Calculated properties

Q: What does HSE06 ΔSCF on r2SCAN+rVV10 geometries give for a Cl atom (bonded to Hf of the surface) of reacted SiMeCl3 (split into CH3Cl2Si (on O) and Cl (on Hf)) on non-crystalline HfO2 carrying 6.7 OH per nm² of surface (at a coverage of 0.84/nm²) (remark: not checked against measurements; one small patch, and a learned potential made the glass; other products may be lower)?
A: The core-level Cl 2p3/2 binding-energy shift (relative to Cl bonded to Si in gaseous SiMeCl3) is -4.15 eV.

Task: estimate the HSE06 ΔSCF on r2SCAN+rVV10 geometries result for a Cl atom (bonded to 2 Ga of the surface) of reacted SiH2Cl2 (split into SiH2 (on O) and 2 × Cl (on Ga)) on clean (010) surface of β-Ga2O3 (at a coverage of 0.73/nm²) (remark: not checked against measurements; the surface is metastable, as it has a lower form; other products may be lower).
Answer: Cl 2p3/2 binding energy shift relative to Cl bonded to Si in gas-phase SiH2Cl2 -0.86 eV